{"compound": "LiNbO3-type zinc metastannate", "system": "copper atom occupying a tin lattice site, 1 in 8", "method": "PBEsol+DMFT", "largest lasting moment of a d shell in the paramagnet [μB]": 0.451, "largest instantaneous moment of a d shell [μB]": 0.959}